{"formula": "Al2NP", "sg": "P3m1", "xc": "PET-OMAD-S (machine-learned potential)", "lowest zone-center optical phonon frequency (negative if imaginary) [cm-1]": 53.30}
{"formula": "Sn₄Cu", "sg": "I4/mmm", "xc": "GGA-PBE", "volumetric mass density [g/cc]": 7.295, "average nearest-neighbor distance ⟨dNN⟩ [Å]": 3.035, "unit-cell edge length a [Å]": 3.246, "unit cell dimension c [Å]": 23.26, "mean distance between the Sn site and its first-shell neighbors [Å]": 3.291}
{"formula": "SnSi₃O₈", "sg": "C2", "xc": "GGA-PBEsol", "theoretical Eg [eV]": 3.54}
{"formula": "TiSiS₂", "sg": "Pmm2", "case": "uniaxial strain ∥ [100]: +1.5%", "xc": "LDA", "atomic volume [Å³ per atom]": 16.2}
{"formula": "PtHfS₂Se₂", "sg": "C2/m", "xc": "MACE-MPA-0 (machine-learned potential)", "remark": "doubtful: it includes the strain energy of another functional's geometry", "formation enthalpy [eV/atom]": -0.82}
{"formula": "lithium hydrosulfide", "sg": "Pmc2₁", "case": "uniaxial strain ∥ [010]: -1%", "xc": "GGA-PBEsol", "static k value": 5.4}
{"formula": "In₁₂CuAg₂Au", "sg": "Pmm2", "case": "(100) in-plane biaxial strain of +0.8%", "xc": "r²SCAN", "remark": "doubtful", "elastic strain energy [meV per atom]": 0.528}
{"formula": "ZnHg₄S₅", "sg": "R3m", "case": "(10-10) plane strained biaxially by -2.4%, remaining dimensions unchanged", "xc": "MACE-MPA-0 (machine-learned potential)", "elastic strain energy [meV per atom]": 11.56, "mean biaxial stress (tension positive) [GPa]": -3.164}
{"formula": "costibite cobalt antimony sulfide", "case": "(100) in-plane biaxial strain of -2%", "xc": "optB88-vdW", "remark": "doubtful", "N(E) within ~0.2 eV of EF [states/eV per atom]": 0.124}
{"formula": "Ge7Si", "sg": "Cm", "xc": "GGA-PBEsol", "formation enthalpy [eV/atom]": 0.02}
{"formula": "Al₂PAs", "sg": "R3m", "case": "(0001) in-plane biaxial strain of +2%", "xc": "MACE-MPA-0 (machine-learned potential)", "elastic strain energy [meV per atom]": 9.533, "mean biaxial stress (tension positive) [GPa]": 3.410}
{"formula": "NaSbTe₂", "sg": "P4/mmm", "xc": "GGA-PBE", "Hill shear modulus [GPa]": 13.64, "Hill Young's modulus EH [GPa]": 36.45, "Hill-averaged Poisson ratio": 0.336}
{"formula": "K4PbCTe", "sg": "R3m", "xc": "PET-OMat-S+D3(BJ) (machine-learned potential)", "remark": "without LO-TO splitting", "highest optical phonon frequency at Γ [cm-1]": 625}
{"formula": "GaP", "sg": "F-43m", "case": "on the lattice of InP", "xc": "PBE+D3(BJ)", "polycrystalline P-wave velocity [km s⁻¹]": 4.534, "aggregate shear-wave velocity VS [km s⁻¹]": 3.302, "Debye temperature derived from elastic moduli [K]": 360.2, "experimental value": "unstrained GaP (zincblende, F-43m): Debye temperature 456 K"}
{"formula": "Rb2MnF4", "sg": "I4/mmm", "xc": "GGA-PBE", "electron band mass [m0]": 0.49}
{"formula": "WMoP2Cl2", "sg": "P-6m2", "xc": "PBE+D3(BJ)", "atomic volume [Å³ per atom]": 16.8}
{"formula": "GeSc₂SeTe₃", "case": "2D sheet", "xc": "MS2", "remark": "doubtful", "valence band maximum below the vacuum level [eV]": 4.84}
{"formula": "FeNi", "sg": "Pm-3m", "xc": "GGA-PBE", "unit-cell edge length a [Å]": 2.858, "volumetric mass density [g/cc]": 8.149, "average nearest-neighbor distance ⟨dNN⟩ [Å]": 2.475, "closest interatomic contact involving nickel [Å]": 2.475, "experimental value": "FeNi (tetrataenite, P4/mmm): density 8.275 g/cm³ (calculated from cell)"}
{"formula": "In2ScAlN4", "sg": "Cm", "case": "+2% uniaxial strain along [100], other dimensions held", "xc": "r²SCAN+rVV10", "electron band mass [m0]": 0.20}
{"formula": "SnGeO₄", "sg": "Cmmm", "xc": "GW (G₀W₀@PBE)", "theoretical Eg [eV]": 2.09}
{"formula": "Sn₄SSe₂Te", "sg": "Pmmm", "xc": "LDA", "lowest zone-center optical phonon frequency (negative if imaginary) [cm-1]": -85.87}
{"formula": "2H-tin disulfide", "xc": "PBE+D3(BJ)", "atomic volume [Å³ per atom]": 22.5}
{"formula": "Ti₃HfN₄Cl₄", "sg": "Cmm2", "xc": "PBE+D3(BJ)", "theoretical Eg [eV]": 0.81}
{"formula": "TiS", "sg": "P-6m2", "case": "-1% uniaxial strain along [0001]", "xc": "GFN1-xTB (tight binding)", "N(E) within ~0.2 eV of EF [states/eV per atom]": 2.062, "average Fermi velocity [10⁵ m/s]": 0.607, "elastic strain energy [meV per atom]": 0.973, "uniaxial stress σ (positive in tension) [GPa]": -1.298}